First-principles data

gas-phase reaction AlMeCl2(C2H4) → AlMeCl2 + C2H4 | ωB97M-V//PBE0-D3(BJ) (remark: this method missed its lab check) | G(products) − G(reactants) at 298 K and 1 bar 1 kJ mol⁻¹ | G(products) − G(reactants) at 500 K and 1 bar -28 kJ mol⁻¹ | G(products) − G(reactants) at 700 K and 1 bar -57 kJ mol⁻¹
the first transition state in the aqueous cleavage of the Si-O bond of Si(OSiH3)3-OSiH3 (a cluster model of SiO2) by H3PO4 with H3O⁺, 3 further explicit waters, etchant at 1 mol/L, its parts already together, associative path; at this point: Si-O forms and 2 H transfers | B3LYP-D4/C-PCM | d(Si–O) for the bond to the leaving group 1.818 Å | magnitude of the imaginary vibrational frequency 461 cm⁻¹ | interatomic distance r(Si-O) for the developing bond 1.885 Å | ∠(forming bond, bond to LG) 177 °
zinc-blende ZnS(110) with 1 H2S per top Zn (⅓ dissociated into SH and H), C atom (in C6H7N; bonded to H and 2 C; one of 5 alike) of reacted aniline (bonded to the surface, from which H2S came loose), adsorbed at an areal density of 0.82/nm² | HSE06 ΔSCF on r²SCAN+rVV10 geometries (remark: its lab check passed, but had no case like this; the surface is metastable, as it has a lower form; other products may be lower) | C 1s BE (vs. E_vac of the adsorbate-free surface, one-point calibration to experiment) 289.47 eV
surface step Si3H8* + I* → SiH3SiH2SiH2* + HI* on the Si-terminated Mo3Si(110) surface carrying 5.9 preadsorbed I per nm², slab cell with a surface area of 1.35 nm² | rev-vdW-DF2 (remark: not checked against measurements; it may split as it lands) | surface reaction energy ΔE, each adsorbate in its own cell 0.40 eV
amorphous GeSe2 network, one CH4 molecule, saddle-point configuration at one amorphous cell's bottleneck, nearest atom 1.84 Å from the bottleneck center in the gas-free matrix, minimum penetrant–matrix distance H–Se 2.52 Å | r²SCAN+rVV10 (remark: a learned potential made the glass; the gas only turns or shifts at the saddle; the barrier is only a lower bound for its path; a lower path may be missing) | net AIM charge on the molecule -0.05 e | maximum bond length in the molecule 1.091 Å | maximum atomic displacement of the glass 1.62 Å | E_strain (glass) 0.68 eV
MoTe2 (2H polytype, P63/mmc) containing 2.6×10²⁰ I atoms per cm³ on 1% of its Te lattice sites, layered bulk crystal, periodic neutral dopants, pristine r2SCAN+rVV10 cell, no SOC | LAK on r²SCAN+rVV10 geometries (remark: the same calculation in HSE06 missed its lab check; the sampled k-points may miss some valleys) | optical effective mass of electrons m*_opt 0.565 mₑ | bare plasma frequency ωp 0.796 eV
Nb4N3 (I4/mmm), In on Nb's site, the lowest of the inequivalent sites | r2SCAN | QTAIM atomic charge q(In) 1.04 e | local magnetic moment on In 0 μB | relaxation volume 3.6 Å³ | minimum In-N distance 2.28 Å | minimum In-Nb distance 2.86 Å
amorphous InGaO_x (In/Ga = 2/1), In atom (bonded to 5 O; to 6 O without the defect; 2.39 Å from the defect) at an O vacancy (charge 0; the missing O was bonded to 2 In and 1 Ga; nearest metals In at 1.7 Å, Ga at 1.9 Å, In at 2.4 Å, In at 3.4 Å and In at 3.4 Å) | LAK on r²SCAN geometries (remark: such values missed their lab check, which had only other elements; a learned potential made the glass; it may ionize in a larger cell; the sign means little, as η is near 1) | QCC C_Q for In-115 -260 MHz
amorphous SiO2 (4.1 F nm⁻²), ligand transfer F* + Al(C2H5)3 → C2H5* + AlF(C2H5)2, which hands C2H5 to a top Si atom (originally bonded to 3 O and 1 F), 1.45 nm² slab cell | transition-state theory on ωB97M-V//r²SCAN+rVV10 with a CCSD(T) cluster correction (remark: r2SCAN+rVV10 missed its lab check on barriers; a higher saddle may lie on the way; one patch of a glass that a learned potential made; the surface is metastable, as it has a lower form) | log10(k/s⁻¹) from the adsorbed state at 150 °C -1.0 | log10(k/s⁻¹) from the adsorbed state at 250 °C 1.5 | log10(k/s⁻¹) from the adsorbed state at 350 °C 3.2
Pb adatom on free-standing O-doped 1H-MoTe2 monolayer (one upper-face Te replaced by O) | RPBE on r²SCAN+rVV10 geometries (remark: the same calculation in r2SCAN+rVV10 missed its lab check; the saddle is unconfirmed) | ΔETS for atom permeation, referenced to the gas-phase atom 1.81 eV | transition-state energy for passing through the sheet, relative to an adatom on the pristine sheet 2.46 eV
amorphous GaZnO_x (Ga/Zn = 2/1), H atom (of a hydroxyl; nearest O at 0.989 and 1.62 Å; its O has Ga at 1.88 Å (which has 5 O), Zn at 1.90 Å (4 O)) at interstitial H (charge +1; as a hydroxyl; nearest metals Ga at 2.4 Å, Zn at 2.5 Å, Zn at 2.6 Å, Ga at 2.7 Å and Ga at 3.0 Å) | r2SCAN (remark: such values missed their lab check, which had only other elements; a learned potential made the glass; includes a lasting rearrangement of the glass) | quadrupolar coupling C_Q(²H) 0.209 MHz | quadrupolar asymmetry 0.08
splitting of surface-bound SiBr2N(CH3)2 into surface-bound SiBrN(CH3)2 and one bromine adatom on the silicon/titanium-terminated (131) face of C54 TiSi2 (a-axis shortest, c-axis longest) | r²SCAN+rVV10//rev-vdW-DF2 (remark: not checked against measurements; a bond is so stretched that an adsorbate may be little more than its pieces; a pose with a barely broken bond is lower) | surface reaction energy ΔE, each adsorbate in its own cell -0.60 eV
adsorbate-free Si(100)-p(2×2) with tilted Si–Si dimers, etch step CF3I(g) → CF3 (on 1 Si) + I (on 1 Si) (CF3I breaking its C-I bond), A_cell = 1.18 nm² | transition-state theory on RPBE//r²SCAN+rVV10 (remark: not checked against measurements) | base-10 logarithm of the reaction rate in s⁻¹ per unoccupied site, starting from the gaseous reactant at 1 Torr and 600 °C 0.5 | log10(k/s⁻¹) for barrier crossing from the adsorbed state at 25 °C 5.8 | log10(k/s⁻¹) for barrier crossing from the adsorbed state at 250 °C 9.0
amorphous mixed oxide of indium, gallium and zinc in the atomic proportions 3:2:1, In atom (bonded to 6 O; 2.55 Å from the defect) at interstitial H (charge +1; as a hydroxyl; nearest metals Ga at 2.4 Å, In at 2.6 Å, Ga at 2.7 Å, Ga at 2.7 Å and In at 3.2 Å) | LAK on r²SCAN geometries (remark: such values missed their lab check, which had only other elements; a learned potential made the glass; the sign means little, as η is near 1) | QCC C_Q for In-115 225 MHz
amorphous mixed oxide of indium, gallium and zinc in the atomic proportions 1:2:1, O atom (of a hydroxyl; neighbours Ga at 1.88 Å (which has 5 O), Ga at 1.98 Å (5 O); H at 0.969 Å; 0.97 Å from the defect) at interstitial H (charge -1; as a hydroxyl; nearest metals Ga at 2.3 Å, Ga at 2.3 Å, Zn at 2.8 Å, Zn at 3.0 Å and In at 3.0 Å) | LAK ΔSCF on r²SCAN geometries (remark: a learned potential made the glass; metals trap two of the electrons, and in HSE06 such forms are almost never as stable as charge +1; includes a lasting rearrangement of the glass; without the cell's charged background, about 0.2 eV higher per unit of positive charge) | oxygen 1s core-level binding energy minus its mean value in the film without defects 0.79 eV
cubic CoSi2 (Fm-3m), one added atom of silver, in a Co site, the original Co pushed off it | PBEsol + defect scattering theory (remark: not checked against measurements; less reliable, as a host atom has left its site) | residual resistivity per atomic percent in the dilute limit 15.6 μΩ cm per at.%